Simulation summary

At the GGA-PBEsol level, Al1 B3 N4 in P-4m2 ([110] axis strained by +3%, remaining dimensions unchanged) shows a strain energy per atom of 9.899 meV atom⁻¹ and a uniaxial tensile stress (negative in compression) of 16.40 GPa.
According to TM, cubic zinc selenide ((110)-plane biaxial strain: -2%) has a strain energy per atom of 8.073 meV atom⁻¹ and a mean biaxial stress (tension positive) of -2.488 GPa.